DFT results

1. ScSiO [R-3m]: SevenNet-0 (machine-learned potential) (remark: without LO-TO splitting) highest optical phonon frequency at Γ 460 cm^-1
2. Cd<sub>4</sub>HgZnSe<sub>6</sub> [P3m1]: SG4 (remark: without LO-TO splitting) highest optical phonon frequency at Γ 221 cm^-1
3. CrAu<sub>3</sub> [Pm-3m]: DFT-PBEsol (remark: without LO-TO splitting) highest optical phonon frequency at Γ 185 cm^-1
4. TaRu2Co [Pmm2]: DFT-PBEsol (remark: without LO-TO splitting) highest optical phonon frequency at Γ 225 cm^-1
5. Ba2MgMnO6 [Fm-3m]: CHGNet 0.3.0 (machine-learned potential) (remark: without LO-TO splitting) highest optical phonon frequency at Γ 529 cm^-1
6. C<sub>4</sub>Cl<sub>3</sub>CoO<sub>4</sub>Ge [R3], at 0.5 GPa: SevenNet-l3i5+D3(BJ) (machine-learned potential) (remark: without LO-TO splitting) highest optical phonon frequency at Γ 2108 cm^-1
7. Co7Pd2 [P-31m]: EAM (force field) (remark: without LO-TO splitting) highest optical phonon frequency at Γ 269 cm^-1
8. TlUF<sub>6</sub> [R-3]: HISS (remark: doubtful; without LO-TO splitting) highest optical phonon frequency at Γ 626 cm^-1
9. YAgPb [P6<sub>3</sub>/mmc]: DFT-PBEsol (remark: without LO-TO splitting) highest optical phonon frequency at Γ 174 cm^-1
10. BaAl2NbO6 [I-42m]: MACE-MPA-0 (machine-learned potential) (remark: without LO-TO splitting) highest optical phonon frequency at Γ 672 cm^-1
11. C<sub>16</sub>H<sub>8</sub>N<sub>2</sub> [P-1]: PET-OMat-S+D3(BJ) (machine-learned potential) (remark: without LO-TO splitting) highest optical phonon frequency at Γ 3153 cm^-1
12. Zr<sub>2</sub>BP [Cmcm]: DFT-PBEsol (remark: without LO-TO splitting) highest optical phonon frequency at Γ 495 cm^-1
13. NaBaCdSb [P4/nmm]: DFT-r2SCAN (remark: without LO-TO splitting) highest optical phonon frequency at Γ 134 cm^-1
14. ZrNb<sub>4</sub> [C2/m]: PET-OMAD-S (machine-learned potential) (remark: without LO-TO splitting) highest optical phonon frequency at Γ 172 cm^-1
15. Ga<sub>4</sub>AlInN<sub>6</sub> [Cmmm], -1.6% uniaxial strain along [001]: DFT-r2SCAN (remark: without LO-TO splitting) highest optical phonon frequency at Γ 752 cm^-1
16. USi<sub>3</sub> (uranium trisilicide) [Pm-3m], +1.5% biaxial strain in the (001) plane, other dimensions held: DFT-r2SCAN (remark: without LO-TO splitting) highest optical phonon frequency at Γ 297 cm^-1
17. LiSc<sub>2</sub>OsO<sub>6</sub> [P2<sub>1</sub>/c]: SevenNet-0 (machine-learned potential) (remark: without LO-TO splitting) highest optical phonon frequency at Γ 661 cm^-1
18. Ru<sub>2</sub>VO<sub>6</sub> [P-42<sub>1</sub>m]: SevenNet-l3i5 (machine-learned potential) (remark: without LO-TO splitting) highest optical phonon frequency at Γ 615 cm^-1
19. Ba<sub>4</sub>Al<sub>6</sub>O<sub>12</sub>S [I-43m]: MACE-MPA-0 (machine-learned potential) (remark: without LO-TO splitting) highest optical phonon frequency at Γ 887 cm^-1
20. TiTaV2O6 [R3]: MACE-MPA-0 (machine-learned potential) (remark: without LO-TO splitting) highest optical phonon frequency at Γ 565 cm^-1
21. AuPd<sub>4</sub> [I4/mmm]: PET-MAD-S 1.6 (machine-learned potential) (remark: without LO-TO splitting) highest optical phonon frequency at Γ 215 cm^-1
22. YW<sub>4</sub>Cu<sub>3</sub>O<sub>12</sub> [Im-3]: DFT-PBEsol (remark: without LO-TO splitting) highest optical phonon frequency at Γ 673 cm^-1
23. V3C [Cmcm]: PET-OMAD-S (machine-learned potential) (remark: without LO-TO splitting) highest optical phonon frequency at Γ 591 cm^-1
24. Al<sub>3</sub>PAs<sub>2</sub> [I-4m2]: DFT-r2SCAN (remark: without LO-TO splitting) highest optical phonon frequency at Γ 435 cm^-1